{"compound": "an adlayer of C6H6 on Mo(321)", "system": "1.67 nm² cell", "method": "rev-vdW-DF2", "work function of the adsorbate-covered surface at 0.6 per nm² [eV]": 4.10, "adsorbate Bader charge, averaged over the adlayer, at 0.6 adsorbates/nm² [e]": -1.07, "work function of the adsorbate-covered surface at 1.2 per nm² [eV]": 3.82, "adsorbate Bader charge, averaged over the adlayer, at 1.2 adsorbates/nm² [e]": -1.11, "work function of the adsorbate-covered surface at 1.8 per nm² [eV]": 3.59, "adsorbate Bader charge, averaged over the adlayer, at 1.8 adsorbates/nm² [e]": -1.15}